Computed values

Calculations on Mg on Hf's site next to a vacancy of O in monoclinic HfO2 in P21/c (on the O site with 3 Hf neighbours at a mean 2.08 Å, net spin 0 μB at charge +2 and 1 μB at charge +1) with HSE (remark: one charge is never the lowest (negative U); the host also self-traps holes; such energies were too low in their lab check) yield an E_opt (vertical), hole photoionization to the valence band from charge +2 of 5.21 eV.
With HSE, we obtain for Ga on Zr's site in monoclinic ZrO2 in P21/c (net spin 3 μB at charge +2 and 2 μB at charge +1) (remark: the same atoms are lower as another defect; the host also self-traps holes; such energies were too low in their lab check) an E_opt (vertical), hole photoionization to the valence band from charge +2 of 1.47 eV.